triclinic Cu1 Ga1 Hg2 S2 Te2 in P1 by DFT (LDA) → energy of mixing ΔE_mix (reference states: CuHg2GaTe4 and CuHg2GaS4, both in space group I-4) 20.03 meV per atom